First-principles data

According to SOGGA, Ni4Pt4Cu (space group I4/mmm) (remark: doubtful: it includes the strain energy of another functional's geometry) has an enthalpy of mixing ΔH_mix from the I4/mmm end members Ni8Cu and Pt8Cu of -8.880 meV per atom.